{"formula": "CH₃OH on ZrSi₂(021) (axes c < a < b), Si termination", "xc": "detailed balance with unit sticking on optB88-vdW//rev-vdW-DF2", "remark": "the same calculation in rev-vdW-DF2 missed its lab check on binding energies", "log10(k_des/s⁻¹) at 200 °C": 8.6, "log10(k_des/s⁻¹) at 300 °C": 9.8, "log10(k_des/s⁻¹) at 400 °C": 10.7}
{"formula": "CH₃Cl on Al-terminated NiAl(100)", "xc": "detailed balance with unit sticking on optB88-vdW//rev-vdW-DF2", "remark": "the same calculation in rev-vdW-DF2 missed its lab check on binding energies", "log10(k_des/s⁻¹) at 200 °C": 10.0, "log10(k_des/s⁻¹) at 300 °C": 10.8, "log10(k_des/s⁻¹) at 400 °C": 11.3}
{"formula": "Al(N(CH3)2)2(EtCp) adsorbed on Al-terminated Ni2Al3(10-11)", "xc": "detailed balance with unit sticking on r2SCAN+rVV10//rev-vdW-DF2", "remark": "the same calculation in rev-vdW-DF2 missed its lab check on binding energies; an adsorbate's ring lies on the surface, and has nearly left its metal", "log10(k_des/s⁻¹) at 200 °C": -15.4, "log10(k_des/s⁻¹) at 300 °C": -8.8, "log10(k_des/s⁻¹) at 400 °C": -4.3}
{"formula": "HI adsorbed on Al/Cu-terminated θ-CuAl2(101)", "xc": "detailed balance with unit sticking on r2SCAN+rVV10//rev-vdW-DF2", "remark": "the same calculation in rev-vdW-DF2 missed its lab check on binding energies; some starts fell apart, so it may be short-lived", "log10(k_des/s⁻¹) at 200 °C": 11.8, "log10(k_des/s⁻¹) at 300 °C": 12.1, "log10(k_des/s⁻¹) at 400 °C": 12.4}
{"formula": "SiF2I2 adsorbed on Si/Ti-terminated Ti5Si3(0001)", "xc": "detailed balance with unit sticking on rev-vdW-DF2", "remark": "this method missed its lab check on binding energies; the program warned about an electronic state; an adsorbate has partly split", "log10(k_des/s⁻¹) at 200 °C": -10.8, "log10(k_des/s⁻¹) at 300 °C": -6.0, "log10(k_des/s⁻¹) at 400 °C": -2.6}
{"formula": "Al(N(CH3)2)F2 adsorbed on Al-terminated D023-ZrAl3(110)", "xc": "detailed balance with unit sticking on RPBE//rev-vdW-DF2", "remark": "the same calculation in rev-vdW-DF2 missed its lab check on binding energies", "log10(k_des/s⁻¹) at 200 °C": 1.2, "log10(k_des/s⁻¹) at 300 °C": 4.1, "log10(k_des/s⁻¹) at 400 °C": 6.2}
{"formula": "CH2CHNCCH2 adsorbed on Co/Si-terminated CoSi2(110)", "xc": "detailed balance with unit sticking on rev-vdW-DF2", "remark": "this method missed its lab check on binding energies; the surface itself rearranges", "log10(k_des/s⁻¹) at 200 °C": -10.4, "log10(k_des/s⁻¹) at 300 °C": -5.0, "log10(k_des/s⁻¹) at 400 °C": -1.2}
{"formula": "MoOBr on Si-terminated Mo₅Si₃(110)", "xc": "detailed balance with unit sticking on RPBE//rev-vdW-DF2", "remark": "the same calculation in rev-vdW-DF2 missed its lab check on binding energies", "log10(k_des/s⁻¹) at 200 °C": -18.9, "log10(k_des/s⁻¹) at 300 °C": -12.3, "log10(k_des/s⁻¹) at 400 °C": -7.7}
{"formula": "CH₂CO on Ir(100)", "xc": "detailed balance with unit sticking on rev-vdW-DF2", "remark": "this method missed its lab check on binding energies", "log10(k_des/s⁻¹) at 200 °C": -6.2, "log10(k_des/s⁻¹) at 300 °C": -1.9, "log10(k_des/s⁻¹) at 400 °C": 1.0}
{"formula": "SiH2Br2 adsorbed on Sc/Si-terminated ScSi(010) (axes c < a < b)", "xc": "detailed balance with unit sticking on r2SCAN+rVV10//rev-vdW-DF2", "remark": "the same calculation in rev-vdW-DF2 missed its lab check on binding energies; an adsorbate has partly split; some starts fell apart, so it may be short-lived", "log10(k_des/s⁻¹) at 200 °C": -17.8, "log10(k_des/s⁻¹) at 300 °C": -12.0, "log10(k_des/s⁻¹) at 400 °C": -7.9}
{"formula": "CH3NCCH2 adsorbed on Al/Cu-terminated η2-CuAl(001) (axes b < c < a)", "xc": "detailed balance with unit sticking on RPBE//rev-vdW-DF2", "remark": "the same calculation in rev-vdW-DF2 missed its lab check on binding energies", "log10(k_des/s⁻¹) at 200 °C": 0.6, "log10(k_des/s⁻¹) at 300 °C": 3.8, "log10(k_des/s⁻¹) at 400 °C": 6.0}
{"formula": "CH₂CCH₂* on Hf/N-terminated HfN(100)", "xc": "detailed balance with unit sticking on optB88-vdW//rev-vdW-DF2", "remark": "the same calculation in rev-vdW-DF2 missed its lab check on binding energies", "log10(k_des/s⁻¹) at 200 °C": -5.2, "log10(k_des/s⁻¹) at 300 °C": -1.3, "log10(k_des/s⁻¹) at 400 °C": 1.4}
{"formula": "Ru(CO)5 adsorbed on Al/Ru-terminated RuAl(110)", "xc": "detailed balance with unit sticking on RPBE//rev-vdW-DF2", "remark": "the same calculation in rev-vdW-DF2 missed its lab check on binding energies; a pose with a barely broken bond is lower; some starts fell apart, so it may be short-lived", "log10(k_des/s⁻¹) at 200 °C": -3.6, "log10(k_des/s⁻¹) at 300 °C": 0.3, "log10(k_des/s⁻¹) at 400 °C": 3.1}
{"formula": "HfF4 adsorbed on Si-terminated HfSi(210) (axes b < c < a)", "xc": "detailed balance with unit sticking on r2SCAN+rVV10//rev-vdW-DF2", "remark": "the same calculation in rev-vdW-DF2 missed its lab check on binding energies", "log10(k_des/s⁻¹) at 200 °C": -10.7, "log10(k_des/s⁻¹) at 300 °C": -5.8, "log10(k_des/s⁻¹) at 400 °C": -2.5}
{"formula": "SiI₂–MoSi₂(110) adsorption system (tetragonal substrate, molybdenum/silicon surface termination)", "xc": "detailed balance with unit sticking on optB88-vdW//rev-vdW-DF2", "remark": "the same calculation in rev-vdW-DF2 missed its lab check on binding energies; some starts fell apart, so it may be short-lived", "log10(k_des/s⁻¹) at 200 °C": -17.0, "log10(k_des/s⁻¹) at 300 °C": -11.1, "log10(k_des/s⁻¹) at 400 °C": -6.9}
{"formula": "H2O2 adsorbed on Pt(111)", "xc": "detailed balance with unit sticking on optB88-vdW//rev-vdW-DF2", "remark": "the same calculation in rev-vdW-DF2 missed its lab check on binding energies; some starts fell apart, so it may be short-lived", "log10(k_des/s⁻¹) at 200 °C": 10.4, "log10(k_des/s⁻¹) at 300 °C": 11.2, "log10(k_des/s⁻¹) at 400 °C": 11.7}
{"formula": "ring fragment cyclo[C(CHCH₃)CHCHCHCH] on Ni/Si-terminated NiSi(010), axes b < a < c", "xc": "detailed balance with unit sticking on RPBE//rev-vdW-DF2", "remark": "the same calculation in rev-vdW-DF2 missed its lab check on binding energies", "log10(k_des/s⁻¹) at 200 °C": 4.3, "log10(k_des/s⁻¹) at 300 °C": 7.0, "log10(k_des/s⁻¹) at 400 °C": 8.9}
{"formula": "Ni(PF₃)₄ adsorbate on Ni-terminated δ-Ni₂Si(100) (lattice axes b < a < c)", "xc": "detailed balance with unit sticking on r2SCAN+rVV10//rev-vdW-DF2", "remark": "the same calculation in rev-vdW-DF2 missed its lab check on binding energies; some starts fell apart, so it may be short-lived", "log10(k_des/s⁻¹) at 200 °C": 9.0, "log10(k_des/s⁻¹) at 300 °C": 10.4, "log10(k_des/s⁻¹) at 400 °C": 11.3}
{"formula": "Rh(CH2CHCH2)(CO)2 adsorbed on Rh(100)", "xc": "detailed balance with unit sticking on r2SCAN+rVV10//rev-vdW-DF2", "remark": "the same calculation in rev-vdW-DF2 missed its lab check on binding energies", "log10(k_des/s⁻¹) at 200 °C": -27.6, "log10(k_des/s⁻¹) at 300 °C": -19.5, "log10(k_des/s⁻¹) at 400 °C": -13.9}